| Crystal | Space group | System | Functional | Remark | Result |
|---|---|---|---|---|---|
| hexagonal SnIn₂Ni₆Sb | P6̄m2, #187 | neutral Sb_In center, 30-atom supercell | DFT (PBEsol) | - | D(E) averaged from about 0.4 eV below to about 0.4 eV above E_F 0.593 states/eV per atom |
| hexagonal In₃Rh₂Ti₃ | P6̄2m, #189 | Hf_Ti center, substitution level 1/9 | DFT (PBEsol) | - | D(E) averaged from about 0.4 eV below to about 0.4 eV above E_F 0.665 states/eV per atom |
| tetragonal PtRh₂Cr | P4/mmm, #123 | Co_Rh center, substitution level 1/16 | r2SCAN meta-GGA | doubtful | D(E) averaged from about 0.4 eV below to about 0.4 eV above E_F 1.006 states/eV per atom; spin polarization ratio near the Fermi energy 34.80 %; total spin moment per cell 17.66 μ_B; maximum spin magnetic moment on a single atom 2.889 μ_B |
| rhombohedral Hf₃N | R3̄c, #167 | Ti_Hf center, substitution level 1/24 | OFR2 | - | D(E) averaged from about 0.4 eV below to about 0.4 eV above E_F 0.645 states/eV per atom |
| tetragonal Pd₂Pt₅Nb | I4/mmm, #139 | neutral V_Pt center (next to 4 Nb and 8 Pt), 32-atom supercell | DFT (PBEsol) | - | D(E) averaged from about 0.4 eV below to about 0.4 eV above E_F 0.782 states/eV per atom |
| eta-Mn₃N₂ | - | Mn-site vanadium (5-fold site), 16.7% V doping | DFT-LDA | not the ground state | D(E) averaged from about 0.4 eV below to about 0.4 eV above E_F 0.913 states/eV per atom; spin polarization ratio near the Fermi energy -14.36 %; total spin moment per cell 12.97 μ_B; maximum spin magnetic moment on a single atom 2.743 μ_B |
| tetragonal Ca₂Ru₄B₂Sn₃Si | I4mm, #107 | - | r2SCAN meta-GGA | - | D(E) averaged from about 0.4 eV below to about 0.4 eV above E_F 0.307 states/eV per atom; enthalpy of mixing ΔH_mix from the P4/mmm end members CaRu₂BSi₂ and CaRu₂BSn₂ 6.368 meV atom⁻¹ |
| monoclinic MoNbZr₆C₈ | C2/m, #12 | neutral V_C center (site 2 of 4), 48-atom supercell | HSE03 | - | D(E) averaged from about 0.4 eV below to about 0.4 eV above E_F 0.199 states/eV per atom |
| B20 AlPt | - | Zn_Pt center, substitution level 1/16 | HSE06 hybrid DFT | - | D(E) averaged from about 0.4 eV below to about 0.4 eV above E_F 0.101 states/eV per atom |
| BaSrTiRuO6 | F-43m | - | MS-PBEl | - | D(E) averaged from about 0.4 eV below to about 0.4 eV above E_F 0.233 states/eV per atom; spin polarization ratio near the Fermi energy -88.88 %; maximum spin magnetic moment on a single atom 1.390 μ_B |
| Ti3Ru2Cu | P4/mmm | Mn substituting for Cu, 1 in 4 | DFT (PBEsol) | - | D(E) averaged from about 0.4 eV below to about 0.4 eV above E_F 0.603 states/eV per atom |
| cubic InPd₄Sr | F4̄3m, #216 | neutral Pd_In center, 24-atom supercell | BEEF-vdW | - | D(E) averaged from about 0.4 eV below to about 0.4 eV above E_F 0.595 states/eV per atom |
| cubic TaGe | P2₁3, #198 | Sn_Ge center, substitution level 1/16 | rev-vdW-DF2 | - | D(E) averaged from about 0.4 eV below to about 0.4 eV above E_F 0.386 states/eV per atom |
| SnTiSSe₃ | - | neutral V_Se center (site 5 of 6) in a sheet, 36-atom supercell | HSE06 hybrid DFT | - | D(E) averaged from about 0.4 eV below to about 0.4 eV above E_F 0.119 states/eV per atom |
| tetragonal Nb₅Ba₂O₉ | P4/mmm, #123 | Lu_Ba center, substitution level 1/4 | HSEsol | - | D(E) averaged from about 0.4 eV below to about 0.4 eV above E_F 0.164 states/eV per atom |
| rhombohedral CoRuVSi₃ | R3m, #160 | neutral vanadium self-interstitial, 24-atom supercell | DFT (PBEsol) | - | D(E) averaged from about 0.4 eV below to about 0.4 eV above E_F 0.505 states/eV per atom |
| SrAg2Al2 | Cmme | Sn substituting for Al (4-fold site), 1 in 12 | DFT (PBEsol) | - | D(E) averaged from about 0.4 eV below to about 0.4 eV above E_F 0.475 states/eV per atom |
| tetragonal Sn₄AgIr₃Sr₂ | P4̄m2, #115 | Cd_Ag center, substitution level 1/4 | DFT (PBEsol) | - | D(E) averaged from about 0.4 eV below to about 0.4 eV above E_F 0.603 states/eV per atom |
| cubic RhCoNb₆ | Pm3̄, #200 | - | r2SCAN meta-GGA | - | D(E) averaged from about 0.4 eV below to about 0.4 eV above E_F 0.876 states/eV per atom; arithmetic mean of the Voigt and Reuss shear moduli 91.32 GPa; polycrystalline Young's modulus (Hill) 239.0 GPa; enthalpy of mixing ΔH_mix from the Pm3̄n end members Nb₃Rh and Nb₃Co 4.344 meV atom⁻¹; ν (Hill average) 0.309; polycrystalline longitudinal sound velocity 6.059 km s⁻¹ |
| Hf4InGa | P4/mcc | - | r2SCAN meta-GGA | - | D(E) averaged from about 0.4 eV below to about 0.4 eV above E_F 0.941 states/eV per atom |
| AlB2-type YB2 | P6/mmm | Ti substituting for Y, 1 in 8 | r2SCAN meta-GGA | - | D(E) averaged from about 0.4 eV below to about 0.4 eV above E_F 0.296 states/eV per atom |
| orthorhombic B₅N₄P | Imm2, #44 | - | DFT (PBEsol) | - | D(E) averaged from about 0.4 eV below to about 0.4 eV above E_F 0.008 states/eV per atom |
| Ni3Sn-type InTi₃ | - | Zr_Ti center, substitution level 1/18 | DFT-LDA | - | D(E) averaged from about 0.4 eV below to about 0.4 eV above E_F 1.314 states/eV per atom |
| triclinic Zn₁₁NiMg | P1̄, #2 | Co_Zn center (next to 10 Zn), substitution level 1/22 | DFT (PBEsol) | - | D(E) averaged from about 0.4 eV below to about 0.4 eV above E_F 0.313 states/eV per atom |
| Mg4LaZn8 | C2/m | - | r2SCAN meta-GGA | - | D(E) averaged from about 0.4 eV below to about 0.4 eV above E_F 0.271 states/eV per atom |
| orthorhombic Ni₃PtFe₃Mn | Imm2, #44 | Zn_Ni center (site 2 of 3), 8.33% Zn doping | DFT (PBEsol) | - | D(E) averaged from about 0.4 eV below to about 0.4 eV above E_F 1.043 states/eV per atom; spin polarization ratio near the Fermi energy -2.04 %; total spin moment per cell 49.01 μ_B; maximum spin magnetic moment on a single atom 2.778 μ_B |
| hexagonal In₃Ti₂Hf₃ | P6₃/mcm, #193 | - | r2SCAN meta-GGA | - | D(E) averaged from about 0.4 eV below to about 0.4 eV above E_F 0.942 states/eV per atom |
| monoclinic Sn₃Si₃CGe₅ | Cm, #8 | neutral V_Sn center (next to 1 C), 36-atom supercell | DFT (PBEsol) | - | D(E) averaged from about 0.4 eV below to about 0.4 eV above E_F 0.213 states/eV per atom |
| monoclinic ordered Ta₀.₄Nb₀.₆Ru | P2/m, #10 | Hf_Ta center, substitution level 1/6 | HSE12s | doubtful: the cell isn't fully relaxed | D(E) averaged from about 0.4 eV below to about 0.4 eV above E_F 0.282 states/eV per atom |
| tetragonal Ga₄Zn₃Sr₂Si | P4̄m2, #115 | neutral V_Ga center (site 3 of 3), 30-atom supercell | optPBE-vdW | - | D(E) averaged from about 0.4 eV below to about 0.4 eV above E_F 0.335 states/eV per atom |
| Rh5Sn | Cmmm | - | HSE06 hybrid DFT | - | D(E) averaged from about 0.4 eV below to about 0.4 eV above E_F 0.755 states/eV per atom |
| famatinite-type Cu₃SbSe₄ | - | Sc_Sb center, substitution level 1/4 | DFT (PBEsol) | - | D(E) averaged from about 0.4 eV below to about 0.4 eV above E_F 0.468 states/eV per atom |